Calculated properties

crystal; symmetry; case; theory; remark; result
atomic P adlayer on Rh(100); -; 1.16 nm² cell; rev-vdW-DF2; -; "Φ at 6.0 adsorbates per nm² 5.28 eV; average Bader charge per adsorbate at a coverage of 6.0 nm⁻² 0.11 e; Φ at 7.7 adsorbates per nm² 5.29 eV; average Bader charge per adsorbate at a coverage of 7.7 nm⁻² 0.13 e; Φ at 8.6 adsorbates per nm² 5.34 eV; average Bader charge per adsorbate at a coverage of 8.6 nm⁻² 0.14 e"
zirconium trialuminide (Al3Zr); I4/mmm; free-standing (101) slab, 0.44 nm thick,, D023 structure, 9 atomic layers, both faces Al-terminated and cut 0.49 Å above the next Al layer; r²SCAN; "this method missed its lab check on elements' work functions; the relaxation wasn't fully converged; magnetic here, unlike the bulk, perhaps spuriously"; work function 4.38 eV